* PbCd₂Zn₃Se₆ in Cm, neutral Cd vacancy (V_Cd) (site 1 of 2), periodic cell with 36 atoms: DFT-HSE06 calculated widest gap near the Fermi level 1.298 eV, calculated gap between filled and empty levels 0.400 eV, net spin moment of the cell 2 μB, largest spin moment on one atom 0.192 μB
* ordered CoGe₀.₅Si₀.₅ in P2₁, (100) slab, t_film = 9.1 Å: PW91 work function 4.41 eV
* ordered Si₁.₅Ge₀.₅C in P2₁, Ge-site Bi (Bi_Ge), site fraction 1/4: DFT-r2SCAN density of states within about 0.4 eV of the Fermi level 0.121 states/eV per atom
* CsCl-type ScCu: DFT-PBE density of states within about 0.4 eV of the Fermi level 0.831 states/eV per atom
* rock-salt LaSb in Fm-3m, neutral Sb interstitial, 32-atom cell: DFT-PBE (remark: doubtful) density of states within about 0.4 eV of the Fermi level 0.359 states/eV per atom
* NbAsP in C2/m, (100) surface, 8.0 Å film: PET-OMat-S+D3(BJ) (machine-learned potential) surface energy 1.78 J/m²
* AlIn₃Ga₄Sb₈ in Cm: DFT-HSE06 (remark: doubtful: it includes the strain energy of another functional's geometry) energy of mixing from InGaSb2 and AlGaSb2 in the Cm structure 4.151 meV/atom
* Ba₂ScTaO₆ in P4/mmm, neutral O vacancy (V_O) (next to 2 Sc), periodic cell with 30 atoms: DFT (LDA) (remark: doubtful: the moment doesn't fit the electron count, so bands are partly filled on this k-mesh) net spin moment of the cell 1.01 μB, largest spin moment on one atom 0.222 μB
* Cd₃HgSe₂S₂ in Pm: PW91 (remark: doubtful: it includes the strain energy of another functional's geometry) energy of mixing from Cd3HgSe4 and Cd3HgS4 in the Pm structure 3.902 meV/atom
* HfZrN₂Cl₂ in C2/m: PET-OMat-S+D3(BJ) (machine-learned potential) bulk modulus 55 GPa
* HfNbCN in R3m, neutral C vacancy (V_C), 28 atoms per supercell, pure elements as reference: DFT (LDA) defect formation energy 1.57 eV
* Sr₅Si₂Se in P4/mmm: DFT-PBEsol lattice constant a 4.626 Å, lattice constant c 12.17 Å
* 1T-TiSe₂ in P3̄m1: r²SCAN+rVV10 density of states within about 0.2 eV of the Fermi level 0.217 states/eV per atom, mean Fermi velocity 3.630 10⁵ m/s
* Ta₂NbSi₆ in C222, neutral antisite Si on the Ta sublattice (Si_Ta), periodic cell with 36 atoms: DFT-PBE density of states within about 0.4 eV of the Fermi level 0.327 states/eV per atom
* ordered Ge₀.₂₅Si₀.₇₅O₂ in Cmmm, neutral O vacancy (V_O) (site 2 of 3), periodic cell with 24 atoms: HSE06@PBE calculated widest gap near the Fermi level 4.029 eV, calculated gap between filled and empty levels 4.029 eV
* ordered WGe₀.₂₅Si₁.₇₅ in Amm2, neutral Si vacancy (V_Si) (site 1 of 5), periodic cell with 24 atoms: DFT-PBE mean outward shift of the defect site's first shell of neighbours -0.033 Å, largest shift of a host atom 0.181 Å
* ScAg2Al in Fm-3m, (110) surface, 4.6 Å film: DFT-PBEsol density of states within about 0.2 eV of the Fermi level 0.606 states/eV per atom
* LaFeNi₄ in P6̄m2, Ni-site Co (Co_Ni) (6-fold site), with 12.5% cobalt: DFT-PBEsol density of states within about 0.4 eV of the Fermi level 1.163 states/eV per atom, spin polarisation near the Fermi level -56.05 %, net spin moment of the cell 8.599 μB, largest spin moment on one atom 2.539 μB
* L12 TiPd₃ in Pm3̄m, (111) slab, t_film = 8.9 Å: SevenNet-l3i5 (machine-learned potential) surface energy 1.21 J/m²
* fcc Ni, (111) slab, t_film = 4.0 Å: DFT-PBEsol work function 5.19 eV [measured: work function 5.24 eV (single crystal, (111) face, recommended from several methods)]
* SnPtSe₄ in P2/m, two-dimensional crystal, 1L: r²SCAN+rVV10 mean distance to the nearest neighbour 2.551 Å, height between the outermost atoms 3.010 Å, lattice constant a 3.758 Å, lattice constant b 6.494 Å
* Bi₂Sb₂Se₃Te₃ in Pm, two-dimensional crystal, layer count 2: PBE+rVV10L (remark: doubtful) electron affinity 4.39 eV
* SrPbNb2O6 in Fm-3m: DFT-PBEsol density of states within about 0.4 eV of the Fermi level 0.292 states/eV per atom, shear modulus (Hill average) 59.11 GPa, Young's modulus (Hill average) 160.9 GPa, highest zone-centre vibration of the computed cell 754.3 cm⁻¹, Poisson's ratio (Hill average) 0.361, longitudinal speed of sound in a polycrystal 6.091 km/s
* Hf₂TaNbTi₄O₁₆ in Imm2: DFT-HSE06 net moment 0.08 μB per atom
* GaScO3 in R32, neutral Ga vacancy, 40-atom cell: DFT-PBEsol net spin moment of the cell 2.999 μB, largest spin moment on one atom 0.344 μB
* LiSc in P4/mmm: WC density of states within about 0.2 eV of the Fermi level 1.161 states/eV per atom, mean Fermi velocity 2.844 10⁵ m/s
* PtNi₃ in Cmmm: optB86b-vdW (remark: doubtful) net moment 0.57 μB per atom [measured: Ni0.75Pt0.25 (alloy): saturation moment per atom 0.44 μB]
* TlSe-type TlInS₂, (100) slab, t_film = 15.5 Å: DFT-r2SCAN mean distance to the nearest neighbour 2.695 Å, distance between the film's outermost nuclei 14.32 Å, shortest distance between two atoms 2.466 Å
* hcp Zn in P63/mmc, (10-10) surface, 9.2 Å film: DFT-PBE work function 4.24 eV [measured: Zn (hcp, P63/mmc): work function 4.33 eV (photoelectric)]
* w-BN: HSE06@PBE calculated band gap 6.62 eV [measured: BN (phase not stated): band gap 6.4 eV (300 K, indirect)]
* Ag₂GaVTe₄ in I4̄, neutral Ag vacancy (Vac_Ag) (site 2 of 2), periodic cell with 32 atoms: DFT (LDA) mean outward shift of the defect site's first shell of neighbours -0.206 Å, largest shift of a host atom 0.222 Å
* Ga3Al2InN6 in P31m: DFT-r2SCAN energy of formation -0.88 eV per atom